otherwise H-terminated Si(110), reaction AlCl3(g) → AlCl2* + Cl* (dissociative adsorption) at two bonded surface atoms (bare Si and bare Si), A = 1.25 nm² per surface cell by r²SCAN+rVV10 -> length of the new Al-Si bond in the product 2.43 Å, length of the new Cl-Si bond in the product 2.10 Å